hexagonal Co2Ge (P63/mmc)
functional: DFT (PBE)
density of states within about 0.2 eV of the Fermi level: 1.110 states/eV per atom

ordered In₀.₇₅Ga₀.₂₅Se₀.₅S₀.₅ (P3m1, #156)
functional: PBE+D3(BJ)
lattice constant a: 3.885 Å
lattice constant c: 16.31 Å
density: 4.957 g/cm³
mean distance to the nearest neighbour: 2.552 Å
shortest distance from S to its first shell of neighbours: 2.534 Å
longest distance from S to its first shell of neighbours: 2.537 Å

NbRh₃ (Pm-3m, #221)
functional: MACE-MPA-0 (machine-learned potential)
bulk modulus: 265 GPa

Li₄Mg (C2/m, #12)
functional: MACE-MPA-0 (machine-learned potential)
volume: 20.4 Å³/atom